First-principles data

* α-Li3AlH6: Boltzmann equation in r2SCAN share of the lattice thermal conductivity that is tunnelling between modes at 300 K by the Boltzmann equation in r2SCAN 9.72 %, ratio of the best direction's lattice thermal conductivity to the worst's at 300 K by the Boltzmann equation in r2SCAN 1.00, lattice thermal conductivity in r2SCAN at 300 K in the worst direction 6.90 W/(m K), mean width of the phonons, as a share of their frequency, at 300 K by the Boltzmann equation in r2SCAN 5.44 %, mean lattice thermal conductivity at 300 K by the Boltzmann equation in r2SCAN 6.94 W/(m K)
* Sr2Fe3O3Se2 [Pbam]: Boltzmann equation in r2SCAN share of the lattice thermal conductivity that is tunnelling between modes at 300 K by the Boltzmann equation in r2SCAN 14.81 %, mean width of the phonons, as a share of their frequency, at 300 K by the Boltzmann equation in r2SCAN 2.97 %
* MgBe2Te3 [Cc]: Boltzmann equation in r2SCAN+rVV10 share of the lattice thermal conductivity that is tunnelling between modes at 300 K by the Boltzmann equation in r2SCAN 0.72 %, ratio of the best direction's lattice thermal conductivity to the worst's at 300 K by the Boltzmann equation in r2SCAN 1.09, lattice thermal conductivity in its worst direction at 300 K by the Boltzmann equation in r2SCAN 14.66 W/(m K), mean width of the phonons, as a share of their frequency, at 300 K by the Boltzmann equation in r2SCAN 0.53 %, mean lattice thermal conductivity in r2SCAN with dispersion forces at 300 K 15.5 W/(m K)
* ZrO2 [Pca21]: Boltzmann equation in r2SCAN share of the lattice thermal conductivity that is tunnelling between modes at 300 K by the Boltzmann equation in r2SCAN 5.63 %, ratio of the best direction's lattice thermal conductivity to the worst's at 300 K by the Boltzmann equation in r2SCAN 1.25, lattice thermal conductivity in its worst direction at 300 K by the Boltzmann equation in r2SCAN 7.78 W/(m K), mean width of the phonons, as a share of their frequency, at 300 K by the Boltzmann equation in r2SCAN 1.87 %, mean lattice thermal conductivity at 300 K by the Boltzmann equation in r2SCAN 8.57 W/(m K), mean lattice thermal conductivity in r2SCAN at 300 K in grains of 20 nm 4.09 W/(m K) [experimental value: ZrO2 (phase not stated): thermal conductivity = 0.0195 W/(cm K) (ceramic, 298 K)]
* tetragonal KLiTe [P4/nmm]: Boltzmann equation in r2SCAN+rVV10 share of the lattice thermal conductivity that is tunnelling between modes at 300 K by the Boltzmann equation in r2SCAN 2.00 %, ratio of the best direction's lattice thermal conductivity to the worst's at 300 K by the Boltzmann equation in r2SCAN 1.96, lattice thermal conductivity in its worst direction at 300 K by the Boltzmann equation in r2SCAN 1.73 W/(m K), mean width of the phonons, as a share of their frequency, at 300 K by the Boltzmann equation in r2SCAN 1.80 %, mean lattice thermal conductivity at 300 K by the Boltzmann equation in r2SCAN 2.83 W/(m K)
* wurtzite-derived Zn3MoN4: Boltzmann equation in r2SCAN share of the lattice thermal conductivity that is tunnelling between modes at 300 K by the Boltzmann equation in r2SCAN 0.84 %, ratio of the best direction's lattice thermal conductivity to the worst's at 300 K by the Boltzmann equation in r2SCAN 1.22, lattice thermal conductivity in its worst direction at 300 K by the Boltzmann equation in r2SCAN 28.91 W/(m K), mean width of the phonons, as a share of their frequency, at 300 K by the Boltzmann equation in r2SCAN 1.08 %, mean lattice thermal conductivity in r2SCAN at 300 K 31.4 W/(m K)
* AlVO4 [P-1]: Boltzmann equation in r2SCAN share of the lattice thermal conductivity that is tunnelling between modes at 300 K by the Boltzmann equation in r2SCAN 8.01 %, ratio of the lattice thermal conductivity in r2SCAN at 300 K in the best direction to that in the worst 1.35, lattice thermal conductivity in r2SCAN at 300 K in the worst direction 6.83 W/(m K), mean width of the phonons, as a share of their frequency, in r2SCAN at 300 K 1.3 %, mean lattice thermal conductivity at 300 K by the Boltzmann equation in r2SCAN 8.08 W/(m K)
* BiGeTe3 [P-31m]: Boltzmann equation in r2SCAN+D4 share of the lattice thermal conductivity that is tunnelling between modes at 300 K by the Boltzmann equation in r2SCAN 4.09 %, mean lattice thermal conductivity at 300 K by the Boltzmann equation in r2SCAN 2.03 W/(m K), mean width of the phonons, as a share of their frequency, in r2SCAN with dispersion forces at 300 K 1.7 %, lattice thermal conductivity in r2SCAN with dispersion forces at 300 K in the worst direction 0.721 W/(m K), ratio of the best direction's lattice thermal conductivity to the worst's at 300 K by the Boltzmann equation in r2SCAN 3.73
* hexagonal BaGeSi3O9 [P-6c2]: Boltzmann equation in r2SCAN share of the lattice thermal conductivity that is tunnelling between modes at 300 K by the Boltzmann equation in r2SCAN 11.00 %, ratio of the best direction's lattice thermal conductivity to the worst's at 300 K by the Boltzmann equation in r2SCAN 2.11, lattice thermal conductivity in its worst direction at 300 K by the Boltzmann equation in r2SCAN 3.18 W/(m K), mean width of the phonons, as a share of their frequency, in r2SCAN at 300 K 1.5 %, mean lattice thermal conductivity at 300 K by the Boltzmann equation in r2SCAN 4.36 W/(m K)
* orthorhombic Hf3PtN [Cmcm]: Boltzmann equation in r2SCAN share of the lattice thermal conductivity that is tunnelling between modes at 300 K by the Boltzmann equation in r2SCAN 1.82 %, mean width of the phonons, as a share of their frequency, at 300 K by the Boltzmann equation in r2SCAN 0.77 %
* ScInTe3 [Cmc21]: Boltzmann equation in r2SCAN+rVV10 share of the lattice thermal conductivity that is tunnelling between modes at 300 K by the Boltzmann equation in r2SCAN 2.34 %, lattice thermal conductivity in its worst direction at 300 K by the Boltzmann equation in r2SCAN 0.64 W/(m K), mean width of the phonons, as a share of their frequency, at 300 K by the Boltzmann equation in r2SCAN 1.71 %, mean lattice thermal conductivity in r2SCAN with dispersion forces at 300 K 2.56 W/(m K)
* chalcopyrite CuBSe2: Boltzmann equation in r2SCAN share of the lattice thermal conductivity that is tunnelling between modes at 300 K by the Boltzmann equation in r2SCAN 2.64 %, ratio of the best direction's lattice thermal conductivity to the worst's at 300 K by the Boltzmann equation in r2SCAN 1.15, lattice thermal conductivity in its worst direction at 300 K by the Boltzmann equation in r2SCAN 6.92 W/(m K), mean width of the phonons, as a share of their frequency, at 300 K by the Boltzmann equation in r2SCAN 1.38 %, mean lattice thermal conductivity in r2SCAN at 300 K 7.27 W/(m K)
* tetragonal BiGa2S4 [P4/nnc]: Boltzmann equation in r2SCAN share of the lattice thermal conductivity that is tunnelling between modes at 300 K by the Boltzmann equation in r2SCAN 4.00 %, ratio of the best direction's lattice thermal conductivity to the worst's at 300 K by the Boltzmann equation in r2SCAN 2.30, lattice thermal conductivity in its worst direction at 300 K by the Boltzmann equation in r2SCAN 3.16 W/(m K), mean width of the phonons, as a share of their frequency, at 300 K by the Boltzmann equation in r2SCAN 1.80 %, mean lattice thermal conductivity at 300 K by the Boltzmann equation in r2SCAN 4.53 W/(m K)
* tetragonal NaMgSb [P4/nmm]: Boltzmann equation in r2SCAN share of the lattice thermal conductivity that is tunnelling between modes at 300 K by the Boltzmann equation in r2SCAN 3.78 %, ratio of the lattice thermal conductivity in r2SCAN with dispersion forces at 300 K in the best direction to that in the worst 1.7, lattice thermal conductivity in r2SCAN with dispersion forces at 300 K in the worst direction 1.66 W/(m K), mean width of the phonons, as a share of their frequency, in r2SCAN with dispersion forces at 300 K 3.7 %, mean lattice thermal conductivity in r2SCAN (with dispersion forces for layers and chains) at 300 K 2.44 W/(m K)
* rhombohedral HgInAsSe [R3m]: Boltzmann equation in r2SCAN share of the lattice thermal conductivity that is tunnelling between modes at 300 K by the Boltzmann equation in r2SCAN 3.63 %, mean width of the phonons, as a share of their frequency, at 300 K by the Boltzmann equation in r2SCAN 4.54 %
* tetragonal Ba3Nb2O7 [I4/mmm]: Boltzmann equation in r2SCAN share of the lattice thermal conductivity that is tunnelling between modes at 300 K by the Boltzmann equation in r2SCAN 3.95 %, mean width of the phonons, as a share of their frequency, in r2SCAN at 300 K 1.7 %